Simulation summary

Formula, Case, Method, Remark, Log10 of the uptake rate on Cu(111) over that on SiO2 (150 °C), Log10 of the uptake rate on Cu(111) over that on SiO2 (250 °C)
clean Cu(111) vs. amorphous SiO2 with 4.1 OH/nm², "initial uptake of (cyclopentadienyl)tris(dimethylamido)hafnium after the inhibitor acetic acid (100 Pa; a layer with a one-molecule gap in each cell wherever it stays), precursor at 10 Pa", transition-state theory on r2SCAN+rVV10 (no better than guessing on published processes), "this method missed its lab check on sticking probabilities; first steps on ideal surfaces, not a film's selectivity; one patch of a glass that a learned potential made; the slab has a lower form; this approach missed its lab check on selectivity; uptake on Cu(111) is rough; uptake on SiO2 is rough", -5.1, -3.7